Relaxed structures from a DFT study of COOH adsorbed on Rh(211) precovered with 1.7 (MeCp) per nm²

They can include metastable forms and reference structures, such as a clean host or a free molecule. Learned potentials proposed many of the starting structures, and made any amorphous part.

A slab (C19H22O2Rh120), relaxed in rev-vdW-DF2 with the first 60 atoms held:
163
Lattice="13.4753 0 0 -2.6951 13.2031 0 0 0 25" pbc="T T F"
Rh 6.738 0 6
Rh -0.27 1.32 6
Rh 6.199 2.641 6
Rh -0.808 3.961 6
Rh 5.66 5.281 6
Rh -1.347 6.601 6
Rh 5.121 7.922 6
Rh -1.887 9.242 6
Rh 4.582 10.562 6
Rh -2.426 11.883 6
Rh 2.156 0.44 6.778
Rh 8.624 1.76 6.778
Rh 1.617 3.081 6.778
Rh 8.085 4.401 6.778
Rh 1.078 5.721 6.778
Rh 7.546 7.042 6.778
Rh 0.539 8.362 6.778
Rh 7.007 9.682 6.778
Rh 0 11.002 6.778
Rh 6.468 12.323 6.778
Rh 11.05 0.88 7.556
Rh 4.043 2.2 7.556
Rh 10.511 3.521 7.556
Rh 3.504 4.841 7.556
Rh 9.972 6.161 7.556
Rh 2.965 7.482 7.556
Rh 9.433 8.802 7.556
Rh 2.426 10.122 7.556
Rh 8.894 11.443 7.556
Rh 1.887 12.763 7.556
Rh 0 0 8.334
Rh 6.468 1.32 8.334
Rh -0.539 2.641 8.334
Rh 5.929 3.961 8.334
Rh -1.078 5.281 8.334
Rh 5.39 6.601 8.334
Rh -1.617 7.922 8.334
Rh 4.851 9.242 8.334
Rh -2.156 10.562 8.334
Rh 4.312 11.883 8.334
Rh 8.894 0.44 9.112
Rh 1.887 1.76 9.112
Rh 8.355 3.081 9.112
Rh 1.347 4.401 9.112
Rh 7.816 5.721 9.112
Rh 0.808 7.042 9.112
Rh 7.277 8.362 9.112
Rh 0.27 9.682 9.112
Rh 6.738 11.002 9.112
Rh -0.269 12.323 9.112
Rh 4.312 0.88 9.89
Rh 10.78 2.2 9.89
Rh 3.773 3.521 9.89
Rh 10.241 4.841 9.89
Rh 3.234 6.161 9.89
Rh 9.702 7.482 9.89
Rh 2.695 8.802 9.89
Rh 9.163 10.122 9.89
Rh 2.156 11.443 9.89
Rh 8.624 12.763 9.89
Rh 13.191 1.315 10.65
Rh 6.179 2.638 10.663
Rh 12.649 3.964 10.662
Rh 5.644 5.28 10.66
Rh 12.117 6.603 10.662
Rh 5.112 7.918 10.663
Rh 11.574 9.238 10.673
Rh 4.567 10.558 10.663
Rh 11.044 11.879 10.654
Rh 4.026 13.195 10.663
Rh 2.136 0.419 11.415
Rh 8.602 1.76 11.387
Rh 1.587 3.075 11.399
Rh 8.056 4.409 11.418
Rh 1.061 5.741 11.423
Rh 7.534 7.033 11.415
Rh 0.527 8.353 11.427
Rh 6.989 9.673 11.405
Rh -0.02 10.999 11.429
Rh 6.45 12.308 11.397
Rh 11.044 0.881 12.173
Rh 4.048 2.188 12.193
Rh 10.505 3.549 12.193
Rh 3.501 4.855 12.191
Rh 9.969 6.164 12.191
Rh 2.967 7.485 12.187
Rh 9.438 8.801 12.224
Rh 2.425 10.13 12.215
Rh 8.897 11.432 12.175
Rh 1.885 12.755 12.193
Rh 6.467 1.308 13.03
Rh 12.917 2.642 13.027
Rh 5.919 3.961 13.039
Rh 12.39 5.287 13.023
Rh 5.39 6.606 13.037
Rh 11.857 7.915 13.029
Rh 4.84 9.242 13.021
Rh 11.297 10.562 13.042
Rh 4.314 11.882 13.038
Rh 10.771 13.197 13.025
Rh 8.869 0.437 13.683
Rh 1.848 1.774 13.672
Rh 8.333 3.044 13.67
Rh 1.321 4.364 13.667
Rh 7.249 8.36 13.665
Rh 0.243 9.675 13.675
Rh 7.758 5.697 13.829
Rh 6.709 11.003 13.806
Rh -0.344 12.322 13.839
Rh 0.756 7.019 13.901
Rh 10.73 2.166 14.401
Rh 3.714 3.505 14.398
Rh 2.691 8.784 14.442
Rh 8.593 12.809 14.403
Rh 4.235 0.893 14.464
Rh 10.166 4.796 14.49
Rh 3.191 6.112 14.476
Rh 9.646 7.462 14.465
Rh 9.107 10.145 14.467
Rh 2.083 11.435 14.484
C 6.754 10.649 15.731
H 4.908 10.922 15.88
C 7.913 5.742 15.992
C 0.734 6.257 15.985
C 0.696 7.687 16.037
C -0.257 12.403 16.009
H -0.135 5.607 16.095
H -0.216 8.267 16.19
C 3.089 0.518 16.255
H 7.837 2.891 16.261
C 8.967 4.742 16.312
H 6.873 5.537 16.275
C 2.11 5.832 16.316
C 8.511 7.067 16.266
O 7.833 10.326 16.29
H -2.026 11.167 16.268
C 0.823 11.411 16.254
H -2.353 12.912 16.265
C 2.05 8.187 16.357
C 2.91 7.006 16.543
H 7.925 7.943 16.548
O 5.653 10.716 16.498
C 4.477 0.323 16.565
H 2.503 1.39 16.553
C 10.186 5.456 16.585
C 9.903 6.892 16.569
H 0.575 10.397 16.566
C -1.63 12.145 16.587
C 2.048 12.086 16.575
H 2.327 4.851 16.747
H 9.48 2.726 16.937
C 8.608 3.394 16.873
H 5.131 1.053 17.044
H 10.541 7.635 17.05
H 4.857 7.849 16.953
H 2.196 9.066 16.994
H 11.052 5.025 17.09
H 2.895 11.649 17.107
H 4.733 6.094 17.245
C 4.195 7.05 17.316
H -1.582 12.157 17.693
H 8.195 3.518 17.892
H 3.988 7.246 18.384

A slab (C19H22O2Rh120), relaxed in rev-vdW-DF2 with the first 60 atoms held:
163
Lattice="13.4753 0 0 -2.6951 13.2031 0 0 0 25" pbc="T T F"
Rh 6.738 0 6
Rh -0.27 1.32 6
Rh 6.199 2.641 6
Rh -0.808 3.961 6
Rh 5.66 5.281 6
Rh -1.347 6.601 6
Rh 5.121 7.922 6
Rh -1.887 9.242 6
Rh 4.582 10.562 6
Rh -2.426 11.883 6
Rh 2.156 0.44 6.778
Rh 8.624 1.76 6.778
Rh 1.617 3.081 6.778
Rh 8.085 4.401 6.778
Rh 1.078 5.721 6.778
Rh 7.546 7.042 6.778
Rh 0.539 8.362 6.778
Rh 7.007 9.682 6.778
Rh 0 11.002 6.778
Rh 6.468 12.323 6.778
Rh 11.05 0.88 7.556
Rh 4.043 2.2 7.556
Rh 10.511 3.521 7.556
Rh 3.504 4.841 7.556
Rh 9.972 6.161 7.556
Rh 2.965 7.482 7.556
Rh 9.433 8.802 7.556
Rh 2.426 10.122 7.556
Rh 8.894 11.443 7.556
Rh 1.887 12.763 7.556
Rh 0 0 8.334
Rh 6.468 1.32 8.334
Rh -0.539 2.641 8.334
Rh 5.929 3.961 8.334
Rh -1.078 5.281 8.334
Rh 5.39 6.601 8.334
Rh -1.617 7.922 8.334
Rh 4.851 9.242 8.334
Rh -2.156 10.562 8.334
Rh 4.312 11.883 8.334
Rh 8.894 0.44 9.112
Rh 1.887 1.76 9.112
Rh 8.355 3.081 9.112
Rh 1.347 4.401 9.112
Rh 7.816 5.721 9.112
Rh 0.808 7.042 9.112
Rh 7.277 8.362 9.112
Rh 0.27 9.682 9.112
Rh 6.738 11.002 9.112
Rh -0.269 12.323 9.112
Rh 4.312 0.88 9.89
Rh 10.78 2.2 9.89
Rh 3.773 3.521 9.89
Rh 10.241 4.841 9.89
Rh 3.234 6.161 9.89
Rh 9.702 7.482 9.89
Rh 2.695 8.802 9.89
Rh 9.163 10.122 9.89
Rh 2.156 11.443 9.89
Rh 8.624 12.763 9.89
Rh 6.718 0.004 10.664
Rh 13.19 1.321 10.659
Rh 6.192 2.639 10.663
Rh 12.653 3.96 10.669
Rh 5.644 5.273 10.668
Rh 12.111 6.592 10.661
Rh 5.103 7.916 10.659
Rh 11.572 9.237 10.655
Rh 4.561 10.559 10.656
Rh 11.032 11.885 10.657
Rh 2.127 0.458 11.426
Rh 8.607 1.767 11.419
Rh 1.606 3.071 11.424
Rh 8.073 4.389 11.421
Rh 1.066 5.72 11.419
Rh 7.53 7.027 11.398
Rh 0.517 8.341 11.415
Rh 6.991 9.677 11.39
Rh -0.027 10.998 11.398
Rh 6.436 12.323 11.401
Rh 11.047 0.89 12.197
Rh 4.044 2.204 12.19
Rh 10.512 3.524 12.196
Rh 3.507 4.845 12.218
Rh 9.976 6.163 12.239
Rh 2.966 7.475 12.186
Rh 9.434 8.791 12.181
Rh 2.428 10.113 12.189
Rh 8.889 11.445 12.18
Rh 1.884 12.778 12.194
Rh 13.453 -0.001 13.022
Rh 6.463 1.329 13.039
Rh 12.927 2.641 13.023
Rh 5.931 3.964 13.041
Rh -1.07 5.285 13.033
Rh 5.386 6.607 13.038
Rh 11.855 7.917 13.018
Rh 4.861 9.24 13.03
Rh 11.298 10.559 13.023
Rh 4.3 11.879 13.035
Rh 8.875 0.399 13.682
Rh 1.323 4.395 13.668
Rh 7.791 5.743 13.686
Rh 7.241 8.361 13.692
Rh 0.237 9.7 13.675
Rh 6.707 10.992 13.697
Rh -0.299 12.286 13.665
Rh 8.303 3.07 13.829
Rh 0.746 7.055 13.838
Rh 1.822 1.736 13.884
Rh 2.637 8.816 14.448
Rh 2.099 11.43 14.396
Rh 8.568 12.71 14.415
Rh 4.252 0.832 14.491
Rh 10.722 2.149 14.471
Rh 3.762 3.496 14.453
Rh 10.188 4.824 14.474
Rh 3.162 6.156 14.47
Rh 9.663 7.486 14.453
Rh 9.102 10.097 14.472
H 0.86 0.32 16.046
C 1.737 0.963 15.951
C 1.711 2.394 16.008
C 8.46 3.124 15.987
C 0.899 7.2 15.998
H 0.802 2.982 16.149
C 3.104 0.523 16.297
C 9.493 2.102 16.262
C 3.064 2.88 16.35
H 7.416 2.942 16.257
C 9.1 4.425 16.29
C 1.924 6.17 16.265
H -0.144 7.045 16.29
C 1.564 8.493 16.281
C 9.44 9.414 16.276
H 9.245 1.077 16.54
O 9.696 8.199 16.481
C 3.905 1.69 16.556
C 10.728 2.764 16.568
C 10.489 4.213 16.598
H 1.657 5.158 16.562
H 8.535 5.307 16.6
C 3.175 6.815 16.553
C 2.956 8.268 16.57
H 1.008 9.38 16.591
H 0.607 12.741 16.726
H 4.922 9.107 16.85
H 3.208 3.757 16.991
H 12.435 5.045 16.977
H 4.035 6.351 17.04
H 9.219 11.107 17.04
H 11.585 2.305 17.066
H 3.593 10.263 17.09
H 5.827 0.896 17.166
H 11.089 6.2 17.202
C 3.9 9.218 17.243
H 5.67 2.668 17.299
C 11.398 5.154 17.329
C 5.136 1.715 17.412
O 9.436 10.208 17.369
H 3.934 9.02 18.33
H 11.391 4.921 18.41
H 4.856 1.616 18.477

A slab (C19H22O2Rh120), relaxed in rev-vdW-DF2 with the first 60 atoms held:
163
Lattice="13.4753 0 0 -2.6951 13.2031 0 0 0 25" pbc="T T F"
Rh 6.738 0 6
Rh -0.27 1.32 6
Rh 6.199 2.641 6
Rh -0.808 3.961 6
Rh 5.66 5.281 6
Rh -1.347 6.601 6
Rh 5.121 7.922 6
Rh -1.887 9.242 6
Rh 4.582 10.562 6
Rh -2.426 11.883 6
Rh 2.156 0.44 6.778
Rh 8.624 1.76 6.778
Rh 1.617 3.081 6.778
Rh 8.085 4.401 6.778
Rh 1.078 5.721 6.778
Rh 7.546 7.042 6.778
Rh 0.539 8.362 6.778
Rh 7.007 9.682 6.778
Rh 0 11.002 6.778
Rh 6.468 12.323 6.778
Rh 11.05 0.88 7.556
Rh 4.043 2.2 7.556
Rh 10.511 3.521 7.556
Rh 3.504 4.841 7.556
Rh 9.972 6.161 7.556
Rh 2.965 7.482 7.556
Rh 9.433 8.802 7.556
Rh 2.426 10.122 7.556
Rh 8.894 11.443 7.556
Rh 1.887 12.763 7.556
Rh 0 0 8.334
Rh 6.468 1.32 8.334
Rh -0.539 2.641 8.334
Rh 5.929 3.961 8.334
Rh -1.078 5.281 8.334
Rh 5.39 6.601 8.334
Rh -1.617 7.922 8.334
Rh 4.851 9.242 8.334
Rh -2.156 10.562 8.334
Rh 4.312 11.883 8.334
Rh 8.894 0.44 9.112
Rh 1.887 1.76 9.112
Rh 8.355 3.081 9.112
Rh 1.347 4.401 9.112
Rh 7.816 5.721 9.112
Rh 0.808 7.042 9.112
Rh 7.277 8.362 9.112
Rh 0.27 9.682 9.112
Rh 6.738 11.002 9.112
Rh -0.269 12.323 9.112
Rh 4.312 0.88 9.89
Rh 10.78 2.2 9.89
Rh 3.773 3.521 9.89
Rh 10.241 4.841 9.89
Rh 3.234 6.161 9.89
Rh 9.702 7.482 9.89
Rh 2.695 8.802 9.89
Rh 9.163 10.122 9.89
Rh 2.156 11.443 9.89
Rh 8.624 12.763 9.89
Rh 13.191 1.314 10.652
Rh 6.18 2.638 10.663
Rh 12.649 3.965 10.661
Rh 5.644 5.28 10.66
Rh 12.117 6.603 10.662
Rh 5.112 7.917 10.663
Rh 11.573 9.239 10.675
Rh 4.567 10.558 10.662
Rh 11.044 11.879 10.655
Rh 4.026 13.195 10.664
Rh 2.135 0.42 11.413
Rh 8.6 1.76 11.388
Rh 1.587 3.076 11.395
Rh 8.055 4.409 11.418
Rh 1.061 5.742 11.421
Rh 7.534 7.032 11.415
Rh 0.528 8.353 11.427
Rh 6.99 9.673 11.405
Rh -0.021 10.997 11.427
Rh 6.45 12.308 11.397
Rh 11.043 0.882 12.173
Rh 4.05 2.183 12.195
Rh 10.504 3.549 12.193
Rh 3.501 4.854 12.192
Rh 9.969 6.163 12.191
Rh 2.967 7.484 12.187
Rh 9.439 8.802 12.224
Rh 2.425 10.129 12.213
Rh 8.896 11.432 12.176
Rh 1.884 12.755 12.192
Rh 6.465 1.308 13.034
Rh 12.915 2.645 13.026
Rh 5.919 3.96 13.038
Rh 12.391 5.287 13.023
Rh 5.39 6.605 13.037
Rh 11.857 7.915 13.029
Rh 4.84 9.241 13.019
Rh 11.297 10.562 13.049
Rh 4.314 11.882 13.037
Rh 10.769 13.197 13.032
Rh 8.87 0.437 13.683
Rh 1.847 1.774 13.664
Rh 8.334 3.044 13.67
Rh 1.322 4.365 13.664
Rh 7.25 8.36 13.665
Rh 0.243 9.675 13.672
Rh 7.759 5.696 13.83
Rh 6.709 11.004 13.804
Rh -0.343 12.33 13.827
Rh 0.757 7.019 13.902
Rh 10.731 2.166 14.402
Rh 3.719 3.505 14.398
Rh 2.69 8.786 14.44
Rh 8.593 12.807 14.405
Rh 4.232 0.892 14.481
Rh 10.169 4.796 14.49
Rh 3.194 6.111 14.477
Rh 9.645 7.462 14.465
Rh 9.104 10.146 14.47
Rh 2.086 11.438 14.477
C 6.744 10.646 15.728
H 4.899 10.926 15.869
C 7.916 5.734 15.993
C 0.742 6.254 15.988
C 0.686 7.684 16.034
C -0.207 12.426 15.986
H -0.119 5.594 16.098
H -0.234 8.253 16.186
C 3.127 0.528 16.311
H 1.42 1.871 16.304
H 7.856 2.883 16.272
C 8.976 4.74 16.314
H 6.878 5.523 16.277
C 2.122 5.846 16.321
C 8.507 7.063 16.265
O 7.82 10.317 16.29
C 0.82 11.399 16.251
H -1.251 12.247 16.275
C 2.034 8.2 16.353
C 2.908 7.032 16.542
H 7.916 7.936 16.545
H 0.549 10.383 16.531
O 5.64 10.715 16.491
C 4.519 0.284 16.58
C 10.191 5.462 16.584
C 9.9 6.895 16.569
C 2.062 12.043 16.575
H 2.348 4.875 16.765
C 2.33 1.661 16.893
H 2.928 2.586 16.947
H 9.503 2.728 16.94
C 8.626 3.392 16.879
H 10.534 7.642 17.049
H 4.839 7.912 16.956
H 2.17 9.082 16.989
H 5.191 0.994 17.066
H 11.061 5.035 17.089
H 2.898 11.583 17.104
H 4.753 6.152 17.233
C 4.194 7.095 17.313
H 2.012 1.401 17.92
H 8.217 3.515 17.899
H 3.984 7.278 18.383

A slab (C19H22O2Rh120), relaxed in rev-vdW-DF2 with the first 60 atoms held:
163
Lattice="13.4753 0 0 -2.6951 13.2031 0 0 0 25" pbc="T T F"
Rh 6.738 0 6
Rh -0.27 1.32 6
Rh 6.199 2.641 6
Rh -0.808 3.961 6
Rh 5.66 5.281 6
Rh -1.347 6.601 6
Rh 5.121 7.922 6
Rh -1.887 9.242 6
Rh 4.582 10.562 6
Rh -2.426 11.883 6
Rh 2.156 0.44 6.778
Rh 8.624 1.76 6.778
Rh 1.617 3.081 6.778
Rh 8.085 4.401 6.778
Rh 1.078 5.721 6.778
Rh 7.546 7.042 6.778
Rh 0.539 8.362 6.778
Rh 7.007 9.682 6.778
Rh 0 11.002 6.778
Rh 6.468 12.323 6.778
Rh 11.05 0.88 7.556
Rh 4.043 2.2 7.556
Rh 10.511 3.521 7.556
Rh 3.504 4.841 7.556
Rh 9.972 6.161 7.556
Rh 2.965 7.482 7.556
Rh 9.433 8.802 7.556
Rh 2.426 10.122 7.556
Rh 8.894 11.443 7.556
Rh 1.887 12.763 7.556
Rh 0 0 8.334
Rh 6.468 1.32 8.334
Rh -0.539 2.641 8.334
Rh 5.929 3.961 8.334
Rh -1.078 5.281 8.334
Rh 5.39 6.601 8.334
Rh -1.617 7.922 8.334
Rh 4.851 9.242 8.334
Rh -2.156 10.562 8.334
Rh 4.312 11.883 8.334
Rh 8.894 0.44 9.112
Rh 1.887 1.76 9.112
Rh 8.355 3.081 9.112
Rh 1.347 4.401 9.112
Rh 7.816 5.721 9.112
Rh 0.808 7.042 9.112
Rh 7.277 8.362 9.112
Rh 0.27 9.682 9.112
Rh 6.738 11.002 9.112
Rh -0.269 12.323 9.112
Rh 4.312 0.88 9.89
Rh 10.78 2.2 9.89
Rh 3.773 3.521 9.89
Rh 10.241 4.841 9.89
Rh 3.234 6.161 9.89
Rh 9.702 7.482 9.89
Rh 2.695 8.802 9.89
Rh 9.163 10.122 9.89
Rh 2.156 11.443 9.89
Rh 8.624 12.763 9.89
Rh 6.72 0.001 10.666
Rh 13.191 1.316 10.663
Rh 6.188 2.638 10.663
Rh 12.652 3.955 10.661
Rh 5.643 5.275 10.661
Rh 12.108 6.597 10.661
Rh 5.101 7.92 10.657
Rh 11.575 9.242 10.653
Rh 4.568 10.56 10.656
Rh 11.036 11.881 10.665
Rh 2.133 0.438 11.43
Rh 8.611 1.767 11.413
Rh 1.607 3.059 11.412
Rh 8.079 4.392 11.413
Rh 1.058 5.715 11.395
Rh 7.52 7.028 11.402
Rh 0.509 8.378 11.43
Rh 6.99 9.677 11.396
Rh -0.021 10.99 11.434
Rh 6.442 12.325 11.402
Rh 11.053 0.892 12.204
Rh 4.047 2.196 12.189
Rh 10.513 3.523 12.197
Rh 3.512 4.832 12.192
Rh 9.973 6.165 12.236
Rh 2.959 7.494 12.188
Rh 9.433 8.793 12.178
Rh 2.42 10.122 12.181
Rh 8.893 11.45 12.182
Rh 1.888 12.765 12.211
Rh 13.465 0.009 13.042
Rh 6.47 1.325 13.03
Rh 12.933 2.644 13.033
Rh 5.939 3.965 13.027
Rh 12.393 5.271 13.026
Rh 5.38 6.609 13.035
Rh 11.851 7.916 13.008
Rh 4.848 9.252 13.037
Rh 11.302 10.556 13.023
Rh 4.303 11.88 13.029
Rh 8.876 0.4 13.682
Rh 1.317 4.412 13.676
Rh 7.787 5.75 13.682
Rh 0.784 7.002 13.669
Rh 7.238 8.365 13.696
Rh 6.708 10.993 13.7
Rh -0.296 12.314 13.675
Rh 8.293 3.078 13.814
Rh 1.827 1.766 13.855
Rh 0.209 9.655 13.908
Rh 3.181 6.145 14.395
Rh 2.152 11.417 14.438
Rh 8.57 12.714 14.42
Rh 4.25 0.871 14.464
Rh 10.698 2.153 14.485
Rh 3.719 3.538 14.459
Rh 10.171 4.823 14.473
Rh 9.669 7.49 14.453
Rh 2.645 8.751 14.47
Rh 9.11 10.103 14.469
C 1.987 1.853 16.033
C 8.369 3.155 15.965
C 0.184 8.89 15.991
C 0.161 10.32 16.044
H -0.693 8.253 16.121
C 9.383 2.116 16.246
H 7.318 2.991 16.23
C 9.607 9.463 16.248
H -0.746 10.904 16.212
H 0.189 0.66 16.29
C 3.058 0.85 16.265
H -0.076 2.412 16.289
C 2.649 3.165 16.278
C 9.033 4.446 16.273
C 1.559 8.452 16.311
C 1.522 10.807 16.352
H 9.116 1.092 16.508
O 9.869 8.249 16.458
C 2.372 9.619 16.535
C 4.297 1.517 16.551
C 0.614 1.622 16.616
C 10.62 2.753 16.583
C 4.042 2.958 16.553
H 2.074 4.037 16.598
C 10.413 4.208 16.603
H 8.48 5.339 16.572
H 0.11 13.042 16.582
H 1.772 7.468 16.733
H 12.361 5.078 16.911
H 4.316 10.465 16.936
H 5.171 1.065 17.024
H 4.712 3.686 17.013
H 9.502 11.181 16.981
H 1.681 11.685 16.988
H 11.44 2.275 17.12
H 4.22 8.708 17.183
C 11.34 5.142 17.323
H 11.002 6.184 17.251
C 3.667 9.651 17.292
O 9.746 10.288 17.309
H 0.667 1.63 17.723
H 11.397 4.869 18.393
H 3.473 9.814 18.368
